Simulation summary

| Formula | Symmetry | System | Method | Remark | Result |
|---|---|---|---|---|---|
| Ru2Si | P6_3/mmc | P = 16 GPa | DFT-PBEsol | - | density of states within about 0.2 eV of the Fermi level 1.225 states/eV per atom |
| TiPd3Si3Ge | Pm | - | vdW-DF-cx | - | density of states within about 0.2 eV of the Fermi level 0.499 states/eV per atom |
| MgRh2Al | Fm-3m | - | PW91 | - | density of states within about 0.2 eV of the Fermi level 0.297 states/eV per atom; mean Fermi velocity 7.897 10⁵ m/s |
| MoFeB | P-62m | lattice fixed to that of NbFeB | DFT-PBEsol | - | density of states within about 0.2 eV of the Fermi level 0.649 states/eV per atom; spin polarisation near the Fermi level -3.70 % |
| layered LiMoO2 | R-3m | - | DFT (LDA) | - | density of states within about 0.2 eV of the Fermi level 0.251 states/eV per atom; mean Fermi velocity 6.604 10⁵ m/s |
| TaWCo6 | P-6m2 | +1.5% (11-20) biaxial strain | AM05 | - | density of states within about 0.2 eV of the Fermi level 1.014 states/eV per atom |
| Ir2Au2Ga3Al3 | Pm | ε_[001] = -0.8%, uniaxial | DFT-PBE | - | density of states within about 0.2 eV of the Fermi level 0.208 states/eV per atom |
| LiMg4As3 | P-6m2 | - | revPBE | doubtful | density of states within about 0.2 eV of the Fermi level 0.043 states/eV per atom |
| L12 PdCu3 | - | +2% (001) biaxial strain | DFT-r2SCAN | - | density of states within about 0.2 eV of the Fermi level 0.344 states/eV per atom; energy relative to the unstrained cell 3.922 meV/atom; mean in-plane stress, positive in tension 2.304 GPa |
| LaPb3 | Pm-3m | lattice fixed to that of LaIn3 | PBE+D3 | doubtful | density of states within about 0.2 eV of the Fermi level 0.578 states/eV per atom; mean Fermi velocity 5.689 10⁵ m/s |
| Si2CGe | Pmn2_1 | - | DFT-PBEsol | - | density of states within about 0.2 eV of the Fermi level 0.138 states/eV per atom |
| FeNiB | Ima2 | ε_[010] = +2.4%, uniaxial | DFT-PBEsol | - | density of states within about 0.2 eV of the Fermi level 0.806 states/eV per atom; spin polarisation near the Fermi level -34.69 %; largest spin moment on one atom 1.873 μB; energy relative to the unstrained cell 4.619 meV/atom; uniaxial stress, positive in tension 6.880 GPa |
| NbSTe | P-6m2 | [1-100], [0001] shear strain component = +1.2% | PBE+D3(BJ) | - | density of states within about 0.2 eV of the Fermi level 1.159 states/eV per atom; energy relative to the unstrained cell 0.134 meV/atom; shear stress 0.163 GPa |
| Ag2Cu3NiSi2 | R3m | P = 3 GPa | DFT-PBE | - | density of states within about 0.2 eV of the Fermi level 0.347 states/eV per atom |
| AuAg2Sb3 | Amm2 | - | DFT (LDA) | - | density of states within about 0.2 eV of the Fermi level 0.442 states/eV per atom |
| ruthenium tribromide | P6_3/mcm | ε_biax = +2.4% in the (0001) plane, all other strains zero | r2SCAN+D3(BJ) | - | density of states within about 0.2 eV of the Fermi level 0.718 states/eV per atom; energy relative to the unstrained cell 2.351 meV/atom; mean in-plane stress, positive in tension 0.654 GPa |